We ran DFT (r2SCAN) on Ti2Au3Zn in P-3m1 and found that its worst-axis resistivity scaling figure of merit ρ<sub>0</sub> × λ is 22.3 ×10⁻¹⁶ Ω m² and its spin polarization of the current is -20 %.

We ran r2SCAN+U+rVV10 on tetragonal Cs<sub>3</sub>MnBr<sub>5</sub> in I4/mcm and found that its elastic tensor component C<sub>11</sub> is 21.2 GPa, its elastic tensor component C<sub>12</sub> is 7.7 GPa, its elastic tensor component C<sub>13</sub> is 11.7 GPa, its elastic tensor component C<sub>33</sub> is 22.4 GPa, its elastic tensor component C<sub>44</sub> is 11.6 GPa and its elastic tensor component C<sub>66</sub> is 8.7 GPa.